Computed values

Calculations on a Ga vacancy near the interface of Al2O3 on GaN(0001) (6.1 Å into the GaN from interface 1, the Ga face, (0001), of GaN against Al2O3, at a site bonded to 4 N) with r2SCAN meta-GGA (remark: one site in one model; a metastable level in HSE06; a broken-symmetry spin state; the same calculation in HSE06 missed its lab check) yield a thermodynamic charge-state transition energy (+1/0) from the valence band top of GaN of 0.06 eV.
With transition-state theory on HSE06-D3(BJ)//r2SCAN+rVV10, we obtain for the reaction C2F3O2* + H* → CF3COOH at a full inhibitor layer of CF3COOH (bound by CF3COOH + OH* → C2O2F3* + H2O; 4.2 per nm²) on a-HfO₂ slab with 6.7 surface OH per nm² (in-plane cell area 1.19 nm²) (remark: r2SCAN+rVV10 missed its lab check on layers' densities and losses; an upper limit; one patch of a glass that a learned potential made; the loss may only thin the layer) a log₁₀ of the net reaction rate per surface site (s⁻¹) at 150 °C, side reactions ignored of -6.3, a log₁₀ of the net reaction rate per surface site (s⁻¹) at 250 °C, side reactions ignored of -2.6, a log₁₀ of the net reaction rate per surface site (s⁻¹) at 350 °C, side reactions ignored of -0.2 and a log₁₀ of the net reaction rate per surface site (s⁻¹) at 450 °C, side reactions ignored of 1.6.
With DD-PBE0, we obtain for the V_O-2H complex in a-InGaZnO with In:Ga:Zn = 2:3:1 (mean over sites, Fermi level at the conduction band minimum, against ½O₂ and ½H₂) (remark: a learned potential made the glass; not checked against measurements) a defect formation energy E^f[X^q] for q = +2 of 3.85 eV and a defect formation energy E^f[X^q] for q = 0 of 3.99 eV.
Calculations on ZrCl₄ on the fluorinated (111) surface of bixbyite Y₂O₃ carrying 3.1 bridging F atoms per nm² (adsorbed without dissociation, 0.52/nm²) with HSE06-D3//r2SCAN+rVV10 (remark: not checked against measurements; partly dissociated, with a bond stretched by over 18%; at best metastable, as a reacted form is lower in r2SCAN+rVV10) yield an adsorption energy (negative if bound) of -3.48 eV.
With r2SCAN+rVV10 + SOC, we obtain for free-standing puckered SnSe ML with O at one Se site (remark: an unsure charge correction; such values missed their lab check) a (2+/0) defect level above the top of the valence band of -0.40 eV, a (2+/0) defect level below the bottom of the conduction band of 1.70 eV and a CTL (+2/0) w.r.t. vacuum of -5.04 eV.
With ωB97M-V//ωB97X-D3(BJ), we obtain for gaseous TiI2⁺ (cation of: titanium diiodide) a multiplicity of the most stable spin state of 2.
With ωB97M-V/C-PCM//B3LYP-D4 with no outer waters, we obtain for the inner-sphere complexation of [SnCl₂(H₂O)₄]²⁺ with Cl⁻ in water to give [SnCl₃(H₂O)₃]⁺ and H₂O (remark: the same calculation in ωB97M-V/SMD missed its lab check) a log₁₀ K_bind (25 °C) of 21.4.
Calculations on V_O near the Si₄O₅N₂/Si(001) interface (z = 0.6 Å into a-Si₄O₅N₂ (z = 0 at interface 1), bonding neighbors: 2 Si) with HISS (remark: one site in one model; a metastable level in HSE06; the same calculation in HSE06 missed its lab check) yield a thermodynamic transition level ε(+2/+1) relative to the Si valence band maximum of 0.06 eV.
Calculations on the etch step (*O)3Zr(OH) + HF(g) + H2O(g) → (*O)3ZrF + H2O(g) + H2O(g) (HF replacing OH, with H2O as the proton's relay; Zr in place of the reacting Si atom) on α-cristobalite SiO2(101) with 4.9 single silanols per nm² (1.63 nm² cell) with rev-vdW-DF2//r2SCAN+rVV10 (remark: not checked against measurements) yield an energy of reaction for infinitely separated reactants and products of -0.50 eV, an energy of the adsorbed products relative to the separated reactants of -1.56 eV and a total desorption energy of the two gaseous products of 1.06 eV.
With rev-vdW-DF2, we obtain for CCHCHCCCHCC(ads) → CCHCHCCCHC(ads) + C(ads) on Ir(211) a length of the breaking C-C bond at the TS of 2.04 Å, an imaginary frequency of the transition state (magnitude, rigid slab) of 468 cm^-1, a net Bader charge on the adsorbate in the activated complex of -1.10 e and a zero-point energy contribution to the forward activation barrier of -0.06 eV.
Calculations on the reaction SiH2Cl* → SiHCl* + H* (decomposition of an adsorbed fragment; the group's H moves to a surface Si atom that is three or more bonds from its site, and its Si atom bonds to a surface Si atom that is two bonds from its site) at the two atoms of one dimer (Si-SiH2Cl and Si-Cl) on otherwise uncovered Si(001)-2×1 surface, one Ge atom buried just below the reacting site (in-plane supercell area 2.36 nm²) with RPBE//r2SCAN+rVV10 (remark: not checked against measurements; a bare dimer is flat rather than buckled in some state) yield a reaction energy ΔE of -0.28 eV and a ΔE to the best-site product found of -0.70 eV.
Calculations on substitutional Co on the Ti site (Co_Ti) in anatase (TiO₂) (lowest-energy configuration for each charge state) with r2SCAN meta-GGA (remark: not checked against measurements) yield a (1-/2-) defect level above the top of the valence band of 1.84 eV, a pressure derivative of the (-1/-2) level position above the valence-band maximum of 14 meV/GPa and a shift per unit pressure of the (-1/-2) trap depth measured from the conduction band edge, EC − ET of -18 meV/GPa.